AlCoF6 [Fm-3m] | r²SCAN | formation energy: -2.96 eV per atom
Sr3SbBr3 [I4132] | r²SCAN | formation energy: -2.02 eV per atom
Cs2La6Au3Te12 [Cmcm] | r²SCAN | formation energy: -1.41 eV per atom
Ga2Ca2O5 [Ima2] | HSE | formation energy: -2.46 eV per atom